Calculated properties

Calculations on R-niobium(V) oxide with GGA-PBE (remark: doubtful: the pseudopotential, basis or grid may have caused an error) yield a lattice constant a of 12.90 Å, a lattice constant b of 3.835 Å, a lattice constant c of 4.034 Å, a density of 4.422 g/cm³, a mean distance to the nearest neighbour of 1.848 Å and a shortest distance from Nb to its first shell of neighbours of 1.758 Å. In experiments on Nb2O5 (phase not stated), the density is 4.47 g/cm³ (theoretical (fully dense)).
With GGA-PBEsol, we obtain for WHfO4 (Cmmm, #65) (under 8 GPa) a lattice constant a of 6.710 Å, a lattice constant b of 6.873 Å, a lattice constant c of 2.994 Å, a density of 10.26 g/cm³ and a mean distance to the nearest neighbour of 2.005 Å.
Calculations on HoCoIn (Pnma, #62) with GGA-PBE yield a lattice constant a of 6.969 Å, a lattice constant b of 4.047 Å and a lattice constant c of 8.453 Å.
Calculations on SiGe3O8 (C2) with GGA-PBE yield a lattice constant a of 7.185 Å, a lattice constant b of 7.177 Å, a lattice constant c of 7.190 Å, a density of 3.350 g/cm³, a mean distance to the nearest neighbour of 1.708 Å and a β of the conventional cell of 90.08 °.
Calculations on RuCuAl2 (Cmme) (+1.2% uniaxial strain along [100]) with r2SCAN meta-GGA yield a lattice constant a of 5.130 Å, a lattice constant b of 8.113 Å, a lattice constant c of 5.102 Å, a density of 6.837 g/cm³, a mean distance to the nearest neighbour of 2.545 Å and a shortest distance from Cu to its first shell of neighbours of 2.551 Å.
With r2SCAN meta-GGA, we obtain for AgCu2Al3 (P2/m) a lattice constant a of 4.491 Å, a lattice constant b of 2.820 Å, a lattice constant c of 6.754 Å, a density of 6.131 g/cm³, a mean distance to the nearest neighbour of 2.610 Å and a β of the conventional cell of 90.14 °.
Calculations on TiRuAl2 (Fm-3m, #225) (under 4.5 GPa) with GGA-PBEsol yield a lattice constant a of 6.071 Å, a density of 6.023 g/cm³, a mean distance to the nearest neighbour of 2.629 Å and a mean distance from the Ru site to its 8 nearest neighbours of 2.629 Å.
Calculations on Ti2MoN3 (I4/mmm, #139) (under 8 GPa) with GGA-PBEsol yield a lattice constant a of 2.972 Å, a lattice constant c of 12.61 Å, a density of 6.971 g/cm³, a mean distance to the nearest neighbour of 2.082 Å, a shortest distance from N to its first shell of neighbours of 2.076 Å and a longest distance from N to its first shell of neighbours of 2.143 Å.
With GGA-PBE, we obtain for Mg3Al2N4 (C2/c, #15) ((100) in-plane biaxial strain of +3%) a lattice constant a of 9.678 Å, a lattice constant b of 7.479 Å, a lattice constant c of 5.646 Å, a density of 2.973 g/cm³, a mean distance to the nearest neighbour of 2.021 Å and a shortest distance from Al to its first shell of neighbours of 1.901 Å. As measured, unstrained Mg3Al2N4 (hexagonal) has a density of 3.05 g/cm³.
Calculations on BiVSe4 (P-6m2, #187) ((0001) in-plane biaxial strain of +1%) with PBE+D3(BJ) yield a lattice constant a of 3.535 Å, a lattice constant c of 12.88 Å, a density of 6.859 g/cm³, a mean distance to the nearest neighbour of 2.718 Å, a shortest distance from Se to its first shell of neighbours of 2.550 Å and a longest distance from Se to its first shell of neighbours of 2.885 Å.
With GGA-PBEsol, we obtain for WSiC2 (P3m1, #156) a lattice constant a of 3.083 Å, a lattice constant c of 11.09 Å, a density of 8.581 g/cm³, a mean distance to the nearest neighbour of 1.922 Å, a shortest distance from W to its first shell of neighbours of 1.976 Å and a longest distance from W to its first shell of neighbours of 2.095 Å.
With PBE+U, we obtain for GdPtGa (Pnma, #62) a lattice constant a of 7.024 Å, a lattice constant b of 4.461 Å and a lattice constant c of 7.767 Å.
With r2SCAN meta-GGA, we obtain for Cu3Au-type PdCu3 ((111) in-plane biaxial strain of +2%) a lattice constant a of 3.703 Å, a density of 9.725 g/cm³, a mean distance to the nearest neighbour of 2.587 Å, a shortest distance from Cu to its first shell of neighbours of 2.587 Å, a longest distance from Cu to its first shell of neighbours of 2.649 Å and a strain normal to the (111) plane of -1.618 %. In experiments on unstrained PdCu3 (α', ordered Cu3Au type, Pm-3m), a = 3.662 Å.
Calculations on TaNi3GeSi3 (Pm, #6) ((001) in-plane biaxial strain of +0.75%) with GGA-PBEsol yield a lattice constant a of 5.704 Å, a lattice constant b of 2.923 Å, a lattice constant c of 6.381 Å, a density of 8.024 g/cm³, a mean distance to the nearest neighbour of 2.360 Å and a shortest distance from Ge to its first shell of neighbours of 2.443 Å.
Calculations on ordered Sn0.125Si0.375Ge0.5 (Cm, #8) ((100) in-plane biaxial strain of -0.75%) with r2SCAN meta-GGA yield a lattice constant a of 14.97 Å, a lattice constant b of 3.970 Å, a lattice constant c of 6.899 Å, a density of 4.500 g/cm³, a mean distance to the nearest neighbour of 2.421 Å and a shortest distance from Ge to its first shell of neighbours of 2.403 Å.
Calculations on Ge3Si5 (Pmm2) (+1.5% biaxial strain in the (001) plane) with GGA-PBEsol yield a lattice constant a of 3.969 Å, a lattice constant b of 7.935 Å, a lattice constant c of 5.456 Å, a density of 3.462 g/cm³, a mean distance to the nearest neighbour of 2.394 Å and a shortest distance from Ge to its first shell of neighbours of 2.414 Å.